DFT results

PbLi2GeSe4 in I-42m / r2SCAN meta-GGA / mh* (harmonic average over directions): 0.580 m₀
CoO8Cl2 in R-3 / r2SCAN+rVV10 (remark: doubtful: differences from other cells or methods may come from unequal k-meshes, smearings or other settings) / mh* (harmonic average over directions): 6.728 m₀
GeGa2Te4 in I-4 / MS1 / mh* (harmonic average over directions): 0.422 m₀
Ga2In2ScN5 in Cm / r2SCAN+SOC (remark: doubtful) / mh* (harmonic average over directions): 0.543 m₀
Rb2PdH4 in I4/mmm / HSE06 hybrid DFT (remark: doubtful) / mh* (harmonic average over directions): 8.127 m₀
Ag2BaSiSe2Te2 in C2 / TASK / mh* (harmonic average over directions): 0.399 m₀
Ga2SeS in Imm2 / rev-vdW-DF2 / mh* (harmonic average over directions): 0.298 m₀
perovskite rubidium calcium hydride / DFT-LDA / mh* (harmonic average over directions): 1.115 m₀ / Voigt–Reuss–Hill shear modulus: 21.69 GPa / Young's modulus E in the Hill approximation: 52.13 GPa / elastic stiffness coefficient c11: 64.58 GPa / elastic stiffness coefficient c12: 11.45 GPa / elastic stiffness coefficient c44: 18.93 GPa